First-principles data

According to r2SCAN+rVV10, PtSi$_{2}$P$_{4}$ [#147] has a calculated electronic band gap of 1.0 eV.

At the HSE06 level, (CH3Cl)2(Cl2) [C2/m] shows a calculated electronic band gap of 4.3 eV.

At the r2SCAN level, titanium cobalt carbide (Ti$_{3}$CoC$_{4}$) [#65] shows an average volume per atom of 10 Å³/atom.

According to r2SCAN, cesium iron gallium oxide (Cs$_{3}$Fe$_{2}$GaO$_{6}$) [#4] has a total magnetic moment per atom of 0.0 μ_B/atom.